First-principles data

1. a-HfO2 with a surface OH coverage of 6.7 per nm², reaction O-H* + HfCl4 → O-HfCl3* + HCl at a full inhibitor layer of 1,3-dimethylimidazol-2-ylidene (bound by IMe + H* → C5H9N2*; 0.8 per nm²), slab cell with a surface area of 1.19 nm²: r2SCAN+rVV10 (remark: not checked against measurements; one patch of a glass that a learned potential made) reaction energy (from the separated reactants to the separated products) -1.34 eV